Calculated properties

Q: What does r2SCAN molecular dynamics give for one impact of a neutral 15 eV Ar atom on Si(100)-(2×1), with one Br on each dimer atom (incident along the normal, aimed at a point 0.1 Å from the middle of the widest gap between the top atoms, on a line that passes 1.90 Å from Si 1.2 Å below the top and 0.15 Å from Si 2.5 Å below the top, slab at 0 K, depths below the host's highest atom, negative above it) (remark: the total energy wasn't well conserved; one trajectory, not a mean)?
A: The kinetic energy of the projectile (at 661.5 fs) is 0.30 eV.

Q: What does r2SCAN molecular dynamics give for one impact of a neutral 14.3 eV Xe atom on bare Pt(111) (incident at 45° from the normal, on a line that passes 1.71 Å from Pt at the top and 0.47 Å from Pt at the top, slab at 0 K, depths below the host's highest atom, negative above it) (remark: one trajectory, not a mean)?
A: The kinetic energy of the projectile (at 245.1 fs) is 7.76 eV.